Simulation summary

Crystal; Space group; Functional; Remark; Alloy formation enthalpy from the Cm parent compounds InAl3As2Sb2 and InAl3P2Sb2 [meV per atom]
Al3AsInPSb2; Cm; LAK; doubtful: it includes the strain energy of another functional's geometry; 9.648